AsBiLi2Sr4Te2 [Pmmn, No. 59] by r2SCAN+rVV10 => cell volume per atom 30.6 Å³ per atom
Be2Ta [Fd-3m, No. 227] by DFT (r2SCAN) => D_calc 9.59 g/cm3, energy above the convex hull of competing phases 31 meV per atom, cohesive energy Ec 5.40 eV atom⁻¹, Fermi-level density of states 0.41 per eV per atom; vs experimental value: density = 8.95 g/cm³
AlFe5Zr3 [P6_3/mmc, No. 194] by DFT (r2SCAN) => mean formation energy of a set of vacancies 2.60 eV
SZn(01-12) surface [R3m, No. 160] by DFT (r2SCAN) (remark: may be polar) => E_surf 0.94 J/m²